Simulation summary

Q: What does RPBE//rev-vdW-DF2 give for the reaction HCHO* → CH2* + O* on Ru(0001) precovered with 1.9 (EtCp) per nm² (1.59 nm² cell) (remark: the clean surface's cell may differ in width)?
A: The transition-state energy relative to that on the clean surface, both referenced to the gas phase is 0.55 eV.

Q: What does rev-vdW-DF2 give for the dissociation of adsorbed H2O into adsorbed OH and H on O-covered, Si-terminated tetragonal MoSi2(112) (7.3 O nm⁻²) (lateral cell area: 1.24 nm²) (remark: this method missed its lab check on clean surfaces' barriers; the layer has a lower arrangement that the search missed; the barrier may be too high, as the path starts above the reactants' lowest state; the surface itself rearranges; counts from the reactant's rearranged layer; the top may be too high, as its layer is in a higher form than the reactant's; may include a further rebuilding of the surface)?
A: The transition-state energy relative to that on the clean surface, both referenced to the gas phase is 0.18 eV.

Q: What does rev-vdW-DF2 give for the dissociation of adsorbed O2 into 2 O adatoms on Rh(111) with CH2CHCH2 preadsorbed at 2.0 nm⁻² (lateral cell area: 1.01 nm²) (remark: this method missed its lab check on clean surfaces' barriers; the clean surface's value is doubtful)?
A: The transition-state energy relative to that on the clean surface, both referenced to the gas phase is -0.17 eV.

Task: estimate the RPBE//rev-vdW-DF2 result for the reaction MoH2Cp2* → MoH2(Cp)* + (Cp)* on Mo(110) precovered with 1.7 (Cp) per nm² (lateral cell area: 1.75 nm²) (remark: the barrier may be far too high, as the path may not begin at the reactant's lowest pose; the clean surface was searched harder than the layer; the clean surface's value is doubtful).
Answer: transition-state energy relative to that on the clean surface, both referenced to the gas phase 1.66 eV

Q: What does optB88-vdW//rev-vdW-DF2 give for the reaction Cu(acac)2* → Cu(acac)* + acac* on Al-terminated θ-CuAl2(001) precovered with 5.5 C2H5 per nm² (1.83 nm² cell, acac: acetylacetonate) (remark: the same calculation in rev-vdW-DF2 missed its lab check on clean surfaces' barriers; the surface itself rearranges; the layer rearranges into a higher form than its reference, and a lower one may exist; getting through the layer probably has a higher barrier; it binds differently on the clean surface; the clean surface's value is doubtful; the top lies below the separated reactants or products)?
A: The transition-state energy relative to that on the clean surface, both referenced to the gas phase is 3.33 eV.

Q: What does r²SCAN+rVV10//rev-vdW-DF2 give for O2* dissociation to 2 O* on the Ir(111) surface covered with 1.9 EtCp per nm² (lateral cell area: 1.61 nm²) (remark: the same calculation in rev-vdW-DF2 missed its lab check on clean surfaces' barriers; the clean surface's cell may differ in width)?
A: The transition-state energy relative to that on the clean surface, both referenced to the gas phase is -0.13 eV.